compound; functional; remark; result
GaN/amorphous Be2Y2O5 interface; r2SCAN with hybrid band edges; a learned potential made the glass; valence-band offset ΔE_v (barrier for holes) 1.489 eV
4H-SiC/amorphous La0.8Dy0.2O1.5 interface; r2SCAN with hybrid band edges; "a learned potential made the glass; 4f levels left out"; valence-band offset ΔE_v (barrier for holes) 1.759 eV
RuSb on amorphous ZrO2; r2SCAN with HSE06 band edges; "a learned potential made the glass; doubtful"; p-type Schottky barrier height 3.097 eV
crystalline W3AlC4 on amorphous HfO2 with 4.5 O/nm² between them; r2SCAN with HSE06 band edges; "a learned potential made the glass; doubtful"; p-type Schottky barrier height 3.946 eV
GaN/amorphous Nb0.6Al0.4O2.1 interface; r2SCAN with hybrid band edges; a learned potential made the glass; valence-band offset ΔE_v (barrier for holes) 1.272 eV
largely disordered CdTc gate electrode on amorphous HfO2, interfacial oxygen 2 nm⁻²; r2SCAN with HSE06 band edges; "a learned potential made the glass; doubtful"; p-type Schottky barrier height 3.594 eV
NbPt gate electrode on amorphous HfO2; r2SCAN with HSE06 band edges; "a learned potential made the glass; doubtful"; p-type Schottky barrier height 3.817 eV
Mo3W gate electrode on amorphous HfO2; r2SCAN with HSE06 band edges; "a learned potential made the glass; doubtful"; p-type Schottky barrier height 3.997 eV